1. MgGaAlTe<sub>2</sub>Se<sub>2</sub> (space group C2, no. 5): r2SCAN+rVV10 max. phonon frequency 374 cm^-1, highest Γ-point LO phonon wavenumber 374 cm^-1, mean phonon frequency 170 cm^-1, equivalent Debye temperature for the first phonon frequency moment 326 K, maximum phonon gap 33 cm^-1, zero-point energy 31.6 meV atom⁻¹
2. BiO<sub>2</sub> (bismuth dioxide) (space group P4<sub>2</sub>/mnm, no. 136): r2SCAN (remark: has imaginary modes; may be too low, without LO-TO splitting) max. phonon frequency 449 cm^-1